Simulation summary

free-standing HfO2 slab (parent phase: polar orthorhombic Pca21, orientation: (001), cation layers: 6), polar axis c, 1×2 cell, with 2 × (OH⁻ added on the positive face and H⁺ added on the negative face), doped with 1 Zr for Hf per 52 Å² cell, dopants in the middle layers by PBEsol on r2SCAN+rVV10 geometries (remark: not checked against measurements) -> solution energy (taking up monoclinic ZrO2 and giving off monoclinic HfO2) -0.017 eV per Zr